Te2O5 (No. 4) | the study of doping limits (r²SCAN, against HSE06's band edges) | p-type doping limit above the valence-band top: 0.98 eV